Computed values

compound & case & functional & remark & quadrupole coupling eQVzz/h of ²⁵Mg [MHz] & net spin on the atom (in its Voronoi cell) [electrons] \\
\hline
MgO & gallium–hydrogen defect pair (Ga_Mg–H_i), charge +1, spin 1/2, about C4v symmetry, nucleus: Mg with 6 O at 2.04 to 2.20 Å and 1 H at 2.28 Å, 2.28 Å from the atom with the most spin, mean of 4 alike & r²SCAN on HSE06 geometries & this charge is never the stable one & -4.22 & -0.002 \\